Simulation summary

With MACE-MPA-0 (machine-learned potential), we obtain for Mn₂Ti₃Zr in No. 123 an arithmetic mean of the Voigt and Reuss shear moduli of 44.80 GPa, a Young's modulus (Voigt–Reuss–Hill average) of 120.1 GPa, a C11 of 236.4 GPa, a C12 of 83.28 GPa, a C13 of 85.93 GPa and a C33 of 160.9 GPa.
With MACE-MPA-0 (machine-learned potential), we obtain for IrNi₅ in No. 12 an arithmetic mean of the Voigt and Reuss shear moduli of 102.2 GPa, a Young's modulus (Voigt–Reuss–Hill average) of 267.8 GPa, a Poisson's ratio from the Hill-averaged bulk and shear moduli of 0.310, a speed of sound (longitudinal, polycrystalline) of 5.670 km/s, a transverse elastic wave velocity in the polycrystal of 2.974 km/s and a Debye temperature derived from elastic moduli of 437.0 K.
With PET-MAD-S 1.6 (machine-learned potential), we obtain for AgPdSc₂ in No. 123 an arithmetic mean of the Voigt and Reuss shear moduli of 36.70 GPa, a Young's modulus (Voigt–Reuss–Hill average) of 96.71 GPa, a C11 of 128.0 GPa, a C12 of 66.61 GPa, a C13 of 69.50 GPa and a C33 of 128.9 GPa.
As measured, F2Mg (P42/mnm) has a shear modulus of 53.9 GPa, a Young's modulus of 115 GPa, a C11 of 138 GPa (single crystal), a C12 of 87 GPa (tetragonal, single crystal, 298 K), a C13 of 61.5 GPa (tetragonal, single crystal, 298 K) and a C33 of 201 GPa (single crystal). With DFT-PBEsol, we obtain for sellaite (F₂Mg) an arithmetic mean of the Voigt and Reuss shear moduli of 50.61 GPa, a Young's modulus (Voigt–Reuss–Hill average) of 129.5 GPa, a C11 of 132.8 GPa, a C12 of 88.14 GPa, a C13 of 62.28 GPa and a C33 of 195.2 GPa.
Calculations on PtV₇ in No. 139 with MACE-MPA-0 (machine-learned potential) yield an arithmetic mean of the Voigt and Reuss shear moduli of 62.54 GPa, a Young's modulus (Voigt–Reuss–Hill average) of 170.8 GPa, a C11 of 290.7 GPa, a C12 of 181.2 GPa, a C13 of 168.8 GPa and a C33 of 292.6 GPa.
Calculations on Ir₃O₈Ru in No. 71 with MACE-MPA-0 (machine-learned potential) yield an arithmetic mean of the Voigt and Reuss shear moduli of 83.72 GPa, a Young's modulus (Voigt–Reuss–Hill average) of 226.5 GPa, a mixing enthalpy with respect to P42/mnm RuO₂ and P42/mnm IrO₂ of -6.675 meV per atom, a Poisson's ratio from the Hill-averaged bulk and shear moduli of 0.352, a speed of sound (longitudinal, polycrystalline) of 6.037 km/s and a transverse elastic wave velocity in the polycrystal of 2.881 km/s.
Calculations on In₂O₇Ti₂ in No. 12 with MACE-MPA-0 (machine-learned potential) yield an arithmetic mean of the Voigt and Reuss shear moduli of 40.62 GPa, a Young's modulus (Voigt–Reuss–Hill average) of 109.6 GPa, a Poisson's ratio from the Hill-averaged bulk and shear moduli of 0.349, a speed of sound (longitudinal, polycrystalline) of 6.143 km/s, a transverse elastic wave velocity in the polycrystal of 2.956 km/s and a Debye temperature derived from elastic moduli of 408.5 K.
Calculations on Li₆Nb₂O₇ in No. 2 with MACE-MPA-0+D3(BJ) (machine-learned potential) yield an arithmetic mean of the Voigt and Reuss shear moduli of 62.10 GPa, a Young's modulus (Voigt–Reuss–Hill average) of 157.3 GPa and a Poisson's ratio from the Hill-averaged bulk and shear moduli of 0.267.
With PET-MAD-S 1.6 (machine-learned potential), we obtain for Mo₂NbV in No. 225 an arithmetic mean of the Voigt and Reuss shear moduli of 55.36 GPa, a Young's modulus (Voigt–Reuss–Hill average) of 148.7 GPa, a C11 of 259.9 GPa, a C12 of 106.2 GPa, a C44 of 44.34 GPa and a Poisson's ratio from the Hill-averaged bulk and shear moduli of 0.343.
Calculations on HfZn₅Zr₄ in No. 123 with MACE-MPA-0 (machine-learned potential) yield an arithmetic mean of the Voigt and Reuss shear moduli of 48.19 GPa, a Young's modulus (Voigt–Reuss–Hill average) of 125.5 GPa, a C11 of 135.2 GPa, a C12 of 90.97 GPa, a C13 of 90.48 GPa and a C33 of 135.6 GPa.
With DFT-PBEsol, we obtain for CaClNSr in No. 160 an arithmetic mean of the Voigt and Reuss shear moduli of 35.68 GPa, a Young's modulus (Voigt–Reuss–Hill average) of 88.85 GPa, a C11 of 113.8 GPa, a C12 of 35.44 GPa and a C13 of 30.43 GPa.
With MACE-MPA-0 (machine-learned potential), we obtain for BiHfZr in No. 107 an arithmetic mean of the Voigt and Reuss shear moduli of 57.59 GPa, a Young's modulus (Voigt–Reuss–Hill average) of 146.5 GPa, a C11 of 164.3 GPa, a C12 of 99.88 GPa, a C13 of 71.24 GPa and a C33 of 156.1 GPa.
Calculations on AuNi₂Zn in No. 123 with SevenNet-l3i5 (machine-learned potential) yield an arithmetic mean of the Voigt and Reuss shear moduli of 42.34 GPa, a Young's modulus (Voigt–Reuss–Hill average) of 115.7 GPa, a C11 of 185.1 GPa, a C12 of 128.9 GPa, a C13 of 125.5 GPa and a C33 of 164.8 GPa.
With MACE-MPA-0 (machine-learned potential), we obtain for Mo₂TaW₃ in No. 123 an arithmetic mean of the Voigt and Reuss shear moduli of 131.7 GPa, a Young's modulus (Voigt–Reuss–Hill average) of 349.2 GPa, a C11 of 562.4 GPa, a C12 of 212.4 GPa, a C13 of 225.1 GPa and a C33 of 565.6 GPa.
Calculations on Y2Cr3FeCo2C2 in Fmmm with PET-OMat-S (machine-learned potential) (remark: not the ground state) yield an arithmetic mean of the Voigt and Reuss shear moduli of 71.73 GPa, a Young's modulus (Voigt–Reuss–Hill average) of 182.5 GPa, a maximum phonon frequency at Γ (simulation cell) of 560.5 cm⁻¹, a mixing enthalpy with respect to P4/mmm YFe₂CoC and P4/mmm YCr₂CoC of 7.238 meV per atom, a Poisson's ratio from the Hill-averaged bulk and shear moduli of 0.272 and a speed of sound (longitudinal, polycrystalline) of 5.769 km/s.
Calculations on Co₂Cr₉Ir in No. 71 with MACE-MPA-0 (machine-learned potential) yield an arithmetic mean of the Voigt and Reuss shear moduli of 95.63 GPa, a Young's modulus (Voigt–Reuss–Hill average) of 241.2 GPa, a maximum phonon frequency at Γ (simulation cell) of 240.3 cm⁻¹, a mixing enthalpy with respect to Immm Cr₃Ir and Immm Cr₃Co of -1.223 meV per atom, a Poisson's ratio from the Hill-averaged bulk and shear moduli of 0.261 and a speed of sound (longitudinal, polycrystalline) of 5.694 km/s.
Calculations on La2Ni2GeSi in P-6m2 with MACE-MPA-0 (machine-learned potential) yield an arithmetic mean of the Voigt and Reuss shear moduli of 22.39 GPa, a Young's modulus (Voigt–Reuss–Hill average) of 61.13 GPa, a C11 of 113.7 GPa, a C12 of 79.68 GPa, a C13 of 50.59 GPa and a C33 of 100.7 GPa.
With DFT-PBEsol, we obtain for LiN₁₂Na₂Nb₃Sc₆ in No. 42 an arithmetic mean of the Voigt and Reuss shear moduli of 108.3 GPa, a Young's modulus (Voigt–Reuss–Hill average) of 264.9 GPa, a maximum phonon frequency at Γ (simulation cell) of 752.9 cm⁻¹, a mixing enthalpy with respect to Fmm2 LiSc₂NbN₄ and Fmm2 NaSc₂NbN₄ of 0.195 meV per atom, a Poisson's ratio from the Hill-averaged bulk and shear moduli of 0.223 and a speed of sound (longitudinal, polycrystalline) of 7.947 km/s.
With DFT-PBEsol, we obtain for Ca₂Pd₂Sr in No. 127 an arithmetic mean of the Voigt and Reuss shear moduli of 18.57 GPa, a Young's modulus (Voigt–Reuss–Hill average) of 48.62 GPa, a C11 of 67.63 GPa, a C12 of 30.82 GPa, a C13 of 34.83 GPa and a C33 of 49.48 GPa.
Calculations on La₄Se₅Sr in No. 139 with PET-OMat-S (machine-learned potential) yield an arithmetic mean of the Voigt and Reuss shear moduli of 26.28 GPa, a Young's modulus (Voigt–Reuss–Hill average) of 68.95 GPa, a C11 of 97.50 GPa, a C12 of 71.23 GPa, a C13 of 17.81 GPa and a C33 of 141.1 GPa.
Calculations on GeInN₂Zr₄ in No. 187 with MACE-MPA-0 (machine-learned potential) yield an arithmetic mean of the Voigt and Reuss shear moduli of 67.76 GPa, a Young's modulus (Voigt–Reuss–Hill average) of 176.0 GPa, a C11 of 233.2 GPa, a C12 of 100.6 GPa, a C13 of 109.5 GPa and a C33 of 206.0 GPa.
With MACE-MPA-0 (machine-learned potential), we obtain for Ag₄Hf₃V₃ in No. 38 an arithmetic mean of the Voigt and Reuss shear moduli of 30.04 GPa, a Young's modulus (Voigt–Reuss–Hill average) of 81.64 GPa, a maximum phonon frequency at Γ (simulation cell) of 172.8 cm⁻¹, a mixing enthalpy with respect to I4/mmm V₃Ag₂ and I4/mmm Hf₃Ag₂ of -16.01 meV per atom, a Poisson's ratio from the Hill-averaged bulk and shear moduli of 0.359 and a speed of sound (longitudinal, polycrystalline) of 3.608 km/s.
With DFT-r2SCAN, we obtain for zircon-type AsO₄Yb an arithmetic mean of the Voigt and Reuss shear moduli of 71.09 GPa, a Young's modulus (Voigt–Reuss–Hill average) of 185.5 GPa, a C11 of 280.5 GPa, a C12 of 52.06 GPa, a C13 of 107.3 GPa and a C33 of 359.6 GPa.
Calculations on Cs₃F₄In in No. 160 with DFT-r2SCAN yield an arithmetic mean of the Voigt and Reuss shear moduli of 9.00 GPa, a Young's modulus (Voigt–Reuss–Hill average) of 23.69 GPa, a C11 of 33.41 GPa, a C12 of 16.20 GPa, a C13 of 15.55 GPa and a C33 of 31.74 GPa.
With MEAM (force field), we obtain for Fe₃Mn in No. 194 an arithmetic mean of the Voigt and Reuss shear moduli of 44.56 GPa, a Young's modulus (Voigt–Reuss–Hill average) of 122.3 GPa, a C11 of 226.9 GPa, a C12 of 144.5 GPa, a C13 of 114.8 GPa and a C33 of 239.2 GPa.
Calculations on As₂PdY₂ in No. 186 with PET-OMat-S (machine-learned potential) yield an arithmetic mean of the Voigt and Reuss shear moduli of 40.38 GPa, a Young's modulus (Voigt–Reuss–Hill average) of 104.8 GPa, a C11 of 157.2 GPa, a C12 of 85.60 GPa, a C13 of 57.78 GPa and a C33 of 96.92 GPa.
With MACE-MPA-0 (machine-learned potential), we obtain for BrCaI₂Rb in No. 11 an arithmetic mean of the Voigt and Reuss shear moduli of 4.23 GPa, a Young's modulus (Voigt–Reuss–Hill average) of 11.01 GPa, a Poisson's ratio from the Hill-averaged bulk and shear moduli of 0.301, a speed of sound (longitudinal, polycrystalline) of 2.074 km/s, a transverse elastic wave velocity in the polycrystal of 1.106 km/s and a Debye temperature derived from elastic moduli of 104.1 K.
With SevenNet-0 (machine-learned potential), we obtain for MgHfNiCu in F-43m an arithmetic mean of the Voigt and Reuss shear moduli of 28.91 GPa, a Young's modulus (Voigt–Reuss–Hill average) of 80.58 GPa, a C11 of 152.1 GPa, a C12 of 113.2 GPa, a C44 of 37.73 GPa and a Poisson's ratio from the Hill-averaged bulk and shear moduli of 0.394.
Calculations on Al₃MnRh₂ in No. 123 with DFT-r2SCAN (remark: doubtful) yield an arithmetic mean of the Voigt and Reuss shear moduli of 98.46 GPa, a Young's modulus (Voigt–Reuss–Hill average) of 243.3 GPa, a C11 of 299.0 GPa, a C12 of 69.52 GPa, a C13 of 115.2 GPa and a C33 of 193.2 GPa.
Calculations on TaW₈ in No. 139 with SevenNet-0 (machine-learned potential) yield an arithmetic mean of the Voigt and Reuss shear moduli of 31.69 GPa, a Young's modulus (Voigt–Reuss–Hill average) of 91.69 GPa, a C11 of 342.1 GPa, a C12 of 247.4 GPa, a C13 of 259.1 GPa and a C33 of 359.9 GPa.
With DFT-r2SCAN, we obtain for BeZn2Te3 in P3m1 an arithmetic mean of the Voigt and Reuss shear moduli of 28.87 GPa, a Young's modulus (Voigt–Reuss–Hill average) of 73.20 GPa, a Poisson's ratio from the Hill-averaged bulk and shear moduli of 0.268, a speed of sound (longitudinal, polycrystalline) of 4.091 km/s, a transverse elastic wave velocity in the polycrystal of 2.304 km/s and a Debye temperature derived from elastic moduli of 255.7 K.
Calculations on Co4IrPtPd2Si4 in I-42m with MACE-MPA-0 (machine-learned potential) yield an arithmetic mean of the Voigt and Reuss shear moduli of 61.47 GPa, a Young's modulus (Voigt–Reuss–Hill average) of 164.5 GPa, a maximum phonon frequency at Γ (simulation cell) of 344.1 cm⁻¹, a mixing enthalpy with respect to P4̄m2 Co₂PtPdSi₂ and P4̄m2 Co₂IrPdSi₂ of -2.633 meV per atom, a Poisson's ratio from the Hill-averaged bulk and shear moduli of 0.338 and a speed of sound (longitudinal, polycrystalline) of 5.149 km/s.